First-principles data

compound; symmetry; theory; result
trigonal CoNaS2; P-3m1, No. 164; DFT-r2SCAN; "Co–S nearest-neighbor distance 2.29 Å; Na–S nearest-neighbor distance 2.83 Å"
cubic Ba2CrH6; Fm-3m, No. 225; DFT-r2SCAN; "Cr–H nearest-neighbor distance 1.77 Å; Ba–H nearest-neighbor distance 2.86 Å"